When Mg8Pd40Sb7P (I4/mmm) is calculated with DFT-r2SCAN, the density is 9.51 g/cm³, the energy above competing phases is 9 meV/atom, the cohesive energy is 4.06 eV/atom and the states at Fermi level is 0.25 per eV per atom.

We ran r2SCAN+rVV10 on Pb$_{4}$GeTeS$_{4}$ (No. 160) and found that its density is 7.27 g/cm³, its energy above competing phases is 52 meV/atom and its cohesive energy is 3.65 eV/atom.